DFT results

When a sheet of CoI2 (two layers, turned 180°, I over a deeper I) is calculated with rev-vdW-DF2, the unit cell dimension a is 3.834 Å, the average nearest-neighbor distance ⟨dNN⟩ is 2.648 Å, the separation of the outermost nuclei along the surface normal is 9.205 Å and the spacing d between monolayer centers in the bilayer is 6.294 Å.

We ran PET-OMAD-S (machine-learned potential) on WTiSeS [P3m1, #156] and found that its B0 is 171 GPa.

When NbTaAsP [Pmm2, #25] (superlattice, 2/2 stacking) is calculated with SevenNet-0 (machine-learned potential), the Hill-averaged shear modulus GH is 59.45 GPa and the Hill-averaged Young's modulus is 159.6 GPa.

We ran r2SCAN+rVV10 on AlMgIr2Y2 [Pmma, #51] (superlattice, 2/2 stacking) (remark: doubtful: it includes the strain energy of another functional's geometry) and found that its formation energy per atom is -0.73 eV atom⁻¹.